Calculated properties

Crystal & Symmetry & Case & Functional & Remark & Result \\
\hline
Pd$_3$Co$_5$ & I4/mmm & substitutional nickel impurity at the cobalt site (Ni$_{\mathrm{Co}}$) (next to 8 Co and 4 Pd), dopant: Ni, 5% & rev-vdW-DF2 & - & near-Fermi-level density of states (DOS, window half-width ≈ 0.4 eV) 1.164 states/eV per atom; spin polarization near the Fermi level -69.53 %; highest spin magnetic moment among all atomic sites 1.787 μ_B \\
NbZr$_3$N$_4$ (11$\bar{2}$0) & R$\bar{3}$m & d$_{slab}$ = 6.4 Å & HISS & - & theoretical E$_{gap}$ 0.00 eV \\
TiRbSe$_2$ & - & (001) surface slab, thickness ≈ 8 Å, indices referred to the ordered cell & HSE06 & - & theoretical E$_{gap}$ 1.35 eV \\
Al$_3$PdY$_3$Si$_2$ (10$\bar{1}$0) & P$\bar{6}$2m & d$_{slab}$ = 5.9 Å & HSEsol & - & theoretical E$_{gap}$ 0.00 eV \\
Ag$_5$CaF$_8$ & I$\bar{4}$ & - & PBEsol & - & a 7.022 Å; c-axis lattice parameter 7.972 Å \\
Mg$_5$Ca$_3$C$_{16}$ & Fmmm & - & PBEsol & - & heat of formation 0.35 eV atom⁻¹ \\
RbCl & R3m & Br substituting for Cl (site 2 of 2), 1 in 14 & HSE06 & - & substitutional energy 0.32 eV \\
MoBaSbO$_6$ & P312 & - & PET-OMAD-S (machine-learned potential) & - & average volume per atom 15.8 Å³ per atom \\
ordered Sn$_{0.5}$Ge$_{0.5}$Se$_2$ & P$\bar{4}$2c & neutral missing selenium atom (V$_{\mathrm{Se}}$), 24-atom supercell, elemental reference states & vdW-DF-C09 & doubtful: it includes the strain energy of another functional's geometry & formation energy E$_f$ 1.19 eV \\
SnSiO$_3$ & R$\bar{3}$ & - & HSE06 & - & theoretical largest energy gap near the Fermi level 3.084 eV; theoretical E$_{LUMO}$ − E$_{HOMO}$ 3.084 eV \\
ZnLaSi & Cmcm & - & r2SCAN & - & near-Fermi-level density of states (DOS, window half-width ≈ 0.4 eV) 0.561 states/eV per atom; shear modulus (VRH average) 62.24 GPa; Young's modulus E in the Hill approximation 148.8 GPa; Poisson's ratio (Voigt–Reuss–Hill average) 0.195; polycrystalline P-wave velocity 5.364 km s⁻¹; isotropic aggregate V$_S$ 3.302 km s⁻¹ \\
ScGeTe$_4$ & Cmc2$_1$ & free-standing 2D crystal, layer number N = 1 & SOGGA & - & theoretical E$_{gap}$ 0.00 eV \\